crystal	space group	system	theory	remark	result	experiment
B₂SbAs	P4̄m2	-	hybrid DFT (HSE06)	-	calculated min. direct gap 1.168 eV; Voigt–Reuss–Hill shear modulus 111.6 GPa; isotropic Young's modulus in the Voigt–Reuss–Hill (VRH) scheme 258.4 GPa; C11 286.0 GPa; C12 23.11 GPa; C13 66.64 GPa	-
HfZr₂Pt₄Ge₄	Immm	6 GPa	hybrid DFT (HSE06)	-	atomic volume 16.5 Å3/atom	-
La₆CuAgAl₆Si₄	P6̄2m	-	DFT-PBEsol	-	average DOS within approximately ±0.4 eV of the Fermi level 0.477 states/eV per atom	-
Hg6TeS3Se2	-	sheet	DFT (LDA)	-	conduction-band effective mass 0.22 mₑ	-
Sn₆H₁₆O₄P₂	P1̄	(100) in-plane biaxial strain of +1.5%	HSE06+D3	-	longest Sn–neighbour distance in the first coordination sphere 1.714 angstrom; ε⊥ (normal to the (100) plane) -1.743 %	-
Mo₂IrGe₂	P4/mbm	-	MACE-MPA-0 (machine-learned potential)	-	atomic volume 15.2 Å3/atom	-
Co3PtAl4	Im-3m	-	EAM (force field)	-	atomic volume 13.3 Å3/atom	-
Hg₃PI₃	Pm	-	DFT (LDA)	-	hole conductivity effective mass (directional harmonic mean) 0.178 mₑ	-
KMg4PAs2	P4/mmm	at 2 GPa	TASK	doubtful	hole conductivity effective mass (directional harmonic mean) 0.649 mₑ	-
Nb₂Rh	Fmmm	-	DFT (r2SCAN)	-	ρ_calc 9.670 g/cm^3; mean nearest-neighbour distance 2.683 angstrom; cell parameter a 3.536 angstrom; b 4.412 angstrom; lattice parameter c 12.71 angstrom; mean distance between the rhodium site and the 12 closest atoms 2.833 angstrom	-
zinc-blende InSb	F4̄3m	+1.6% biaxial strain in (110), no Poisson relaxation	DFT (r2SCAN)	-	mean nearest-neighbour distance 2.865 angstrom; d_min(Sb–first shell) 2.865 angstrom; longest Sb–neighbour distance in the first coordination sphere 2.876 angstrom	-
FeRh₄Zn₂Sn	P4/mmm	-	MACE-MPA-0 (machine-learned potential)	-	C44 98.13 GPa; ν_VRH 0.338; aggregate compressional wave velocity VP 5.090 km/s; transverse wave speed cT in a polycrystalline solid 2.515 km/s; Debye temperature from elastic constants 344.5 K	-
InGa₂Te₄	Pm	-	MACE-MPA-0 (machine-learned potential)	doubtful: it includes the strain energy of another functional's geometry	formation enthalpy -0.27 eV per atom	-
Sn₄Se₃Te	Cmmm	-	DFT-PBEsol	-	atomic volume 27.5 Å3/atom	-
NiTiO3	R32	-3% biaxial strain in the (0001) plane	DFT (r2SCAN)	not the ground state	cell parameter a 4.853 angstrom; lattice parameter c 28.42 angstrom; ρ_calc 5.314 g/cm^3; mean nearest-neighbour distance 1.935 angstrom; d_min(O–first shell) 1.917 angstrom; longest O–neighbour distance in the first coordination sphere 2.106 angstrom	unstrained NiTiO3 (R-3): density = 5.08 g/cm³
InGa2Y3N6	Amm2	-	DFT-PBEsol	-	atomic volume 14.7 Å3/atom	-
FeNiAl₂	P4/mmm	-	SevenNet-0 (machine-learned potential)	-	lowest zone-center optical phonon frequency (negative if imaginary) 170.2 cm-1	-
CrPt₃	I4/mmm	up-up-down-down magnetic structure	DFT-PBEsol	-	mean nearest-neighbour distance 2.717 angstrom	-
Fe2P2O7	C2/m	+1% uniaxial strain along [010]	DFT-PBEsol	doubtful: the gap is so narrow that the bands may be inverted	conduction-band effective mass 8.77 mₑ	-
C₁₀H₂₄N₂NiO₆	C2	2 GPa	hybrid DFT (HSE06)	-	highest spin moment of any atom 1.735 μ_B	-
Ga5P2AsSb2	I-4m2	-	hybrid DFT (HSE06)	-	calculated min. direct gap 1.052 eV; median of the energy distribution of optical transitions 4.466 eV	-
Ti₂W₇	P3̄m1	-	optPBE-vdW	-	average DOS within approximately ±0.2 eV of the Fermi level 0.765 states/eV per atom	-
W₂NbS₅Te	P3m1	-	r2SCAN+D3(BJ)	-	incompressibility 57 GPa	-
RuNiAu₅Al	Pmm2	-	SG4	-	reflectivity at 589 nm 61.01 %; real part of the complex refractive index at 589 nm 3.055; imaginary part of the refractive index at 589 nm 3.860; real part of the complex refractive index at 193 nm 1.572; imaginary part of the refractive index at 193 nm 1.770	-
CuAl2PSe2	I-4m2	-	hybrid DFT (HSE06)	doubtful: it includes the strain energy of another functional's geometry	formation enthalpy -0.78 eV per atom	-
Ba₃Zn₂Pb₂Ge₂	Cm	-	hybrid DFT (HSE06)	-	average DOS within approximately ±0.2 eV of the Fermi level 0.122 states/eV per atom	-
C₈H₈N₄O₂	P2₁/c	1.5 GPa	rVV10	-	calculated min. direct gap 4.159 eV	-
Cd₃ZnS₃Te	P3m1	-	DFT (r2SCAN)	-	calculated min. direct gap 0.177 eV	-
Mn₂NiAl₂B₂	Cmmm	-	PBEsol+DMFT	-	largest long-lived d-shell local moment in the paramagnetic state 0.378 μ_B; largest equal-time local magnetic moment of any d shell 1.869 μ_B; QP mass enhancement 1.480	-
Hg₃ZnS₂Se₂	Cmm2	-	Stillinger-Weber (force field)	-	Voigt–Reuss–Hill shear modulus 23.70 GPa; isotropic Young's modulus in the Voigt–Reuss–Hill (VRH) scheme 63.31 GPa; ν_VRH 0.336; aggregate compressional wave velocity VP 3.617 km/s; transverse wave speed cT in a polycrystalline solid 1.800 km/s; Debye temperature from elastic constants 205.0 K	-
CaH₂	Fm3̄m	(001) in-plane biaxial strain of -0.5%	hybrid DFT (HSE06)	-	calculated band-gap energy 1.07 eV	-
Mn₅Mo₂	I4/mmm	-	DFT (r2SCAN)	doubtful	formation enthalpy 0.23 eV per atom	-